Computed values

Q: What does r2SCAN with HSE06 band edges give for antisite tin on the zinc sublattice in CZTS (Pmn2_1) (remark: further charges may be stable)?
A: The unpaired electrons (charge +2) is 0.00, the unpaired electrons (charge +1) is 1 and the unpaired electrons (charge 0) is 0.00.